When CaPtAl3 (space group Fmm2, no. 42) is calculated with DFT-PBEsol, the Debye temperature (elastic) is 310.5 K.
When Cs3RbSc4S8 (space group R3m) is calculated with MACE-MPA-0 (machine-learned potential), the Debye temperature (elastic) is 295.3 K.